Compound & Symmetry & Method & Hole-band spin splitting [meV] & Valence-band spin-splitting coefficient α [eV Å] & Spin splitting ΔCB [meV] & CB spin-splitting coefficient α [eV Å] \\
\hline
CsAs2Se3 & Pnma & r²SCAN + spin-orbit coupling & 0.00 & 0.00 & 0.00 & 0.00 \\